DFT results

Pd₅GaP (space group P4/mmm), Zn_Ga, 1 in 4
functional: BEEF-vdW
substitution energy: 0.37 eV

CsHgFCl₂ (space group P2₁/m)
functional: optB88-vdW
remark: doubtful
hole mass (harmonic mean over directions): 3.931 m_e

Ca₂AgIn (space group Fm3̄m), Au_Ag, 1 in 8
functional: PBEsol
substitution energy: -0.81 eV

Rb₂ZnAsH (space group P2₁/m)
functional: PBEsol
remark: without LO-TO splitting
highest zone-center phonon frequency: 1290 cm-1

Pt8AgPd3Ge4 (space group Cm)
functional: PBEsol
formation energy: -0.35 eV/atom

Zr₆GaO (space group R3̄)
functional: BEEF-vdW
volume: 19.9 Å³/atom

In₃Ga₃Al₂As₈ (space group Cm), Be_Al (site 1 of 2), 1 in 6
functional: SevenNet-0 (machine-learned potential)
substitution energy: 0.81 eV

Mg4Zn3 (space group P63/m), (0001) surface, 4.6 Å film
functional: HSE06
calculated band gap: 0.00 eV

Al2B5N7 (space group R3m), zinc atom occupying a boron lattice site (site 2 of 5), dopant: Zn, 20%
functional: r2SCAN
remark: doubtful: the moment doesn't fit the electron count, so bands are partly filled on this k-mesh
calculated widest gap near the Fermi level: 2.106 eV
calculated gap between filled and empty levels: 0.000 eV

MgCrGaS₄ (space group Imma), Ga_Cr×, 28-atom cell, from the pure elements
functional: MACE-MPA-0 (machine-learned potential)
formation energy: 0.44 eV

BaCaSn (space group Pnma), (010) surface, 10.5 Å film
functional: HISS
electron affinity: 2.32 eV

HfWO4 (space group Cmmm), (100) surface, 10.2 Å film
functional: r2SCAN
mean distance to the nearest neighbour: 1.966 Å
distance between the film's outermost nuclei: 9.478 Å
shortest distance between two atoms: 1.888 Å

BaHOCl (space group Pnma), (010) surface, 11.9 Å film
functional: r2SCAN
distance between the film's outermost nuclei: 10.80 Å
shortest distance between two atoms: 0.969 Å

MoNiB2 (space group Pnma), (001) surface, 13.4 Å film
functional: r2SCAN
calculated band gap: 0.00 eV

HfFeRhAl, slab model of the (110) surface, about 9 Å thick
functional: MS-B86bl
remark: doubtful
work function: 4.20 eV

Au2Cu8Ge, (100) film, about 13 Å thick (on the ordered crystal's own axes), with Ag for the outermost Au
functional: PBEsol
work function: 4.81 eV

AuAg₄In, slab model of the (100) surface, about 13 Å thick (on the ordered crystal's own axes), with Ni for the outermost Ag
functional: PBEsol
density of states within about 0.2 eV of the Fermi level: 0.457 states/eV per atom

VWSi₄ (space group P4/mmm), Ga_Si (next to 5 Si, 1 V and 4 W), 1 in 16
functional: optB88-vdW
remark: doubtful: it includes the strain energy of another functional's geometry
substitution energy: 0.69 eV

Cd2HgS2Te (space group I-4m2)
functional: HSE06
volume: 28.7 Å³/atom

NbCoAl5 (space group P4/mmm)
functional: PET-OMat-S (machine-learned potential)
volume: 15.5 Å³/atom

In2GaTeSe2 (space group Cm), sheet, 2 layers
functional: HSE06+D3
mean distance to the nearest neighbour: 2.618 Å
height between the outermost atoms: 14.12 Å
mean spacing of the layers: 8.662 Å

Mg₃RhCu₂ (space group P4/mmm)
functional: HISS
calculated band gap: 0.00 eV

Y₃TiFe₈ (space group Cm), Al_Fe (site 2 of 4), 1 in 24
functional: r2SCAN
remark: doubtful
substitution energy: -0.48 eV

ScMnRh₂ (110) (space group Fm3̄m), 8.7 Å film
functional: r2SCAN
surface energy: 1.88 J/m2